[r2SCAN+rVV10] Ra2ZrSe4 [I4/mmm, tetragonal]: electron mass (in the ab plane) = 0.17 m_e
[r2SCAN+rVV10] C10H6N2O4S [P-1, triclinic]: electron mass (at 12° from a) = 1.3 m_e, electron mass (at 8° from b) = 5.0 m_e, electron mass (normal to the ab plane) = 29 m_e
[r2SCAN+U+rVV10] KCu2MnCl8 [P-1, triclinic]: electron mass (at 11° from [1−10]) = 1.4 m_e, electron mass (at 8° from [11−1]) = 4.7 m_e, electron mass (at 13° from [111]) = 26 m_e
[r2SCAN+rVV10] C12H22Er2O23 [P1, triclinic]: electron mass (at 2° from a) = 4.2 m_e, electron mass (at 27° from [011]) = 9.8 m_e, electron mass (at 12° from [01−1]) = 25 m_e
[r2SCAN+rVV10] CsCu2Br3 [Cmcm, orthorhombic]: electron mass (along b) = 0.34 m_e, electron mass (along a) = 0.34 m_e, electron mass (along c) = 0.39 m_e
[r2SCAN+U] Sr4Ti3MoO12 [C2/m, monoclinic]: electron mass (along b) = 0.51 m_e, electron mass (normal to the ab plane) = 0.52 m_e, electron mass (along a) = 9.8 m_e
[r2SCAN+rVV10] C14H16O4Se [C2/c, monoclinic]: electron mass (at 2° from c) = 3.0 m_e, electron mass (along b) = 5.3 m_e, electron mass (at 2° from the normal to the bc plane) = 27 m_e
[r2SCAN+rVV10] ordered AuIn0.5Al0.5Te2 [I-4, tetragonal]: electron mass (in the ab plane) = 0.041 m_e, electron mass (along c) = 0.036 m_e
[r2SCAN+rVV10] C13H14N4O4 [P-1, triclinic]: electron mass (at 10° from the normal to the ac plane) = 3.4 m_e, electron mass (at 10° from a) = 18 m_e
[r2SCAN+rVV10] C11H18N4O2S2 [P-1, triclinic]: electron mass (at 10° from the normal to the ac plane) = 6.7 m_e, electron mass (at 7° from a) = 21 m_e
[r²SCAN] Th2Ta2O9 [C2221, orthorhombic]: electron mass (along c) = 1.3 m_e, electron mass (along a) = 3.0 m_e, electron mass (along b) = 9.3 m_e
[r2SCAN+rVV10] Cs2CuNbS4 [Fddd, orthorhombic]: electron mass (along a) = 1.3 m_e, electron mass (along b) = 4.0 m_e, electron mass (along c) = 5.4 m_e
[r2SCAN+rVV10] CsHgSbTe3 [Cmc21, orthorhombic]: electron mass (along c) = 0.049 m_e, electron mass (along a) = 0.67 m_e
[r2SCAN+rVV10] RbAgCu2Cl4 [I222]: electron mass (along a) = 0.45 m_e, electron mass (along b) = 0.64 m_e, electron mass (along c) = 0.69 m_e
[r2SCAN+rVV10] C14H14FeO7 [P21, monoclinic]: electron mass (along b) = 4.6 m_e, electron mass (along a) = 46 m_e
[r2SCAN+rVV10] KHgInCl6 [P-31c, trigonal]: electron mass (in the ab plane) = 0.62 m_e, electron mass (along c) = 0.77 m_e
[r²SCAN] BaNdInO4 [P21/c, monoclinic]: electron mass (at 18° from [101]) = 0.33 m_e, electron mass (at 13° from [10−1]) = 0.40 m_e, electron mass (along b) = 0.41 m_e
[r2SCAN+rVV10] Pd(SO4)2 [C2/m, monoclinic]: electron mass (at 5° from c) = 2.5 m_e, electron mass (at 5° from the normal to the bc plane) = 3.8 m_e, electron mass (along b) = 10 m_e
[r2SCAN+U] MnRhTaO6 [P42nm, tetragonal]: electron mass (in the ab plane) = 1.3 m_e, electron mass (along c) = 3.9 m_e
[r²SCAN] CsKRe2O8 [R-3m]: electron mass (in the ab plane) = 6.6 m_e, electron mass (along c) = 4.0 m_e
[r²SCAN] La2AgGaS5 [Cmc21, orthorhombic]: electron mass (along a) = 0.25 m_e, electron mass (along c) = 1.6 m_e, electron mass (along b) = 9.8 m_e
[r2SCAN+rVV10] PbY2I2 [R-3m, rhombohedral]: electron mass (in the ab plane) = 0.27 m_e
[r2SCAN+rVV10] SrBi2Se4 [R-3m, rhombohedral]: electron mass (in the ab plane) = 0.17 m_e, electron mass (along c) = 1.2 m_e
[r2SCAN+U] BaUO3 [Imma, orthorhombic]: electron mass (along b) = 2.7 m_e, electron mass (along c) = 2.9 m_e, electron mass (along a) = 3.9 m_e
[r2SCAN+rVV10] K3ErTm2Se6 [C2/m]: electron mass (along b) = 0.44 m_e, electron mass (along a) = 0.44 m_e, electron mass (normal to the ab plane) = 0.70 m_e
[r²SCAN] ordered Sr0.5Ca0.5SnO3 [Pmc21, orthorhombic]: electron mass (along c) = 0.37 m_e, electron mass (along a) = 0.41 m_e, electron mass (along b) = 0.44 m_e
[r²SCAN] KPuTiO5 [C2/c, monoclinic]: electron mass (along c) = 13 m_e
[r2SCAN+U+rVV10] Rb3Tl3CoBr8 [R-3m]: electron mass (in the ab plane) = 35 m_e, electron mass (along c) = 25 m_e
[r2SCAN+rVV10] C10H10AgN3O5 [P-1]: electron mass (at 18° from c) = 1.6 m_e, electron mass (at 13° from the normal to the bc plane) = 2.1 m_e, electron mass (at 8° from b) = 4.6 m_e
[r2SCAN+rVV10] C10H10ClNO4 [P21/m]: electron mass (along b) = 2.5 m_e
[r2SCAN+rVV10] ordered KI0.5Br0.5 [Pmmn, orthorhombic]: electron mass (along c) = 0.37 m_e, electron mass (along b) = 0.37 m_e, electron mass (along a) = 0.38 m_e
[r²SCAN] Ba3In2(PO4)4 [P21/c, monoclinic]: electron mass (along b) = 0.48 m_e, electron mass (at 14° from the normal to the bc plane) = 0.52 m_e, electron mass (at 14° from c) = 0.61 m_e